Within PBEsol, the (110) facet of MgScRhPd (F-43m, #216) (4.5 Å thin film) is found to have a density of states within about 0.2 eV of the Fermi level of 0.382 states/eV per atom.
A (100) film of InGa3 (about 8 Å thick ({110} on the underlying tetragonal axes), with Zn for the outermost Ga) was studied in HISS (remark: doubtful), where its density of states within about 0.2 eV of the Fermi level equals 0.333 states/eV per atom.
Within LDA, the (0001) facet of hexagonal niobium disilicide (6.6 Å thin film) is found to have a density of states within about 0.2 eV of the Fermi level of 0.919 states/eV per atom.
Within r²SCAN, the (100) facet of Ta5Au (Cmmm, #65) (3.4 Å thin film) (remark: doubtful) is found to have a density of states within about 0.2 eV of the Fermi level of 1.080 states/eV per atom.